DFT results

| compound | theory | shortest distance across [Å] | interface dipole [eV] |
|---|---|---|---|
| Pd3B(001) [Pnma]/Cu2S(100) [P4_32_12] junction | r2SCAN+rVV10 | 1.84 | -0.0724 |
| TiAlN2(001) [P4/mmm] [rock salt (100)]/ZnCr2O4(100) [Fd-3m] junction | r2SCAN+rVV10 | 1.74 | -3.53 |
| YH2(111) [Fm-3m]/Sb2Te3(0001) [R-3m] junction | r2SCAN+rVV10 | 3.07 | -1.36 |
| ZrSi2(010) [Cmcm]/CaZrO3(010) [Pnma] junction | r2SCAN+rVV10 | 2.14 | 0.581 |